Crystal & Case & Method & Remark & Result \\
\hline
low-cristobalite SiO$_2$(101) (single-silanol coverage: 4.9 nm⁻²) & band of the Si-O stretch of O bonded to Hf and Si (mixed with the Hf-O stretch of O bonded to Hf and Si; one mode per cell) at the reacting site after the step O-HfCl3* + H → O-HfCl2* + HCl (earlier: HfCl4 binds at O-H and loses Cl as HCl), 1.6 nm² per periodic cell & PBEsol & such values missed their lab check in r2SCAN+rVV10; the product may have lower forms & harmonic wavenumber 1013 cm-1 \\
β-Si$_3$N$_4$(0001) with surface densities of 6.0 nm⁻² for NH$_2$ and 6.0 nm⁻² for NH & band of the bend of NH bonded to two Si (the 3rd highest in wavenumber of 4 such; one mode per cell) at the reacting site after the step N-H* + SiCl4 → N-SiCl3* + HCl, 1.5 nm² per periodic cell & PBEsol & such values missed their lab check in r2SCAN+rVV10; the product may have lower forms & harmonic wavenumber 1136 cm-1 \\
p(2×2) buckled-dimer reconstruction of clean Si(100) & band of the C-H stretch of CH bonded to two C and Hf (5 modes per cell) at the reacting site after the step HfCp(NMe2)3 → Hf(C5H5)(NMe2)2* + NMe2*, 1.2 nm² per periodic cell & r²SCAN+rVV10 & the product may have lower forms & harmonic wavenumber (intensity-weighted mean) 3158 cm-1; anharmonic wavenumber (Morse estimate) 3022 cm-1; harmonic wavenumber with D in place of H 2340 cm-1 \\
Ru(0001) (clean) & band of the Ru-F stretch of F bonded to Ru and W (mixed with the skeletal bend at W bonded to five F and three Ru; one mode per cell) at the reacting site before the step WF5* → WF4* + F* (earlier: WF6 dissociates at its bond to F), 1.0 nm² per periodic cell & r²SCAN+rVV10 & such values missed their lab check in r2SCAN+rVV10 & harmonic wavenumber 321 cm-1 \\